DFT results

formula & system & method & remark & mean Ga-host bond distance (Ga in the 6th atomic layer) [Å] \\
\hline
2×1-reconstructed clean Si(001) surface at +3.0% biaxial in-plane strain & neutral Ga atom on Si's site, 2.51 nm² cell & r2SCAN+rVV10 & a bare dimer is flat rather than buckled in some state; on this stretched face a flat dimer may be lower; the reference has a trapped carrier, so it depends on that one's depth & 2.41 \\